KCaAs (P6̄m2) was studied in HSEsol, where its E_form equals -0.68 eV/atom.

Within r2SCAN, RbBeNbO₄ (P6₃) is found to have an E_form of -2.74 eV/atom.

Within r2SCAN, CuMgMn₃Ti₃O₁₂ (P1) is found to have an E_form of -2.58 eV/atom.

Within r2SCAN+D4, BiZnO₂I (P4mm) is found to have an E_form of -1.25 eV/atom.